Computed values

According to PET-OMat-S (machine-learned potential), rhombohedral ordered Hg<sub>0.8</sub>Zn<sub>0.2</sub>Se<sub>0.2</sub>Te<sub>0.8</sub> in R3m has a volume of 34.2 Å³ per atom.